0.25 ML O(fcc)/Ir(111)-(2×2), surface O atom (bonded to Ir, and to C of the adsorbate; 0.8 Å above the adsorbate-free surface's top heavy atom) beside reacted CH2 (split into CH (on Ir and O) and H (on Ir)), areal coverage of 0.98 per square nanometer by r²SCAN ΔSCF on r²SCAN+rVV10 geometries (remark: other products may be lower) -> O 1s binding energy (referenced to the Fermi level, calibrated to one measured line) 530.92 eV
AlH₃F* dissociation to AlH₂F* + H* on the IrAl(110) surface exposing both Al and Ir by harmonic transition-state theory on optB88-vdW//rev-vdW-DF2 (remark: the same calculation in rev-vdW-DF2 missed its lab check on barriers; the barrier may be too low, as DFT didn't follow the whole path) -> log10 of the rate constant of the forward reaction in s⁻¹ at 200 °C 11.5, log10 of the rate constant of the forward reaction in s⁻¹ at 300 °C 11.8, log10 of the rate constant of the forward reaction in s⁻¹ at 400 °C 12.0
gas-phase dissociative electron attachment e⁻ + Mo(NtBu)2Br → Mo(NtBu)Br + NtBu⁻ by r²SCAN-D4//ωB97X-D3(BJ) (remark: not checked against measurements) -> 0 K thermochemical threshold energy 4.14 eV
gaseous W(CO)3(PH3), name: tricarbonyl(phosphine)tungsten by ωB97M-V//ωB97X-D3(BJ) -> ΔE_relax (cation, neutral geometry → cation geometry) -0.29 eV, energy change on structural relaxation of the anion after vertical electron attachment -0.09 eV